First-principles data

Calculations on a free-standing (-111) film of 6 cation layers cut from monoclinic (P21/c) ZrO2 (2×1 cell, bare, doped with 2 Al for Zr and 1 O vacancy per 89 Å² cell, dopants in the outermost cation layer) with r2SCAN+rVV10 (remark: not checked against measurements) yield a solution energy (taking up corundum and giving off monoclinic ZrO2) of 0.687 eV per Al and a change on doping in the vacuum-level step (face near the dopants minus far face) of -0.39 eV.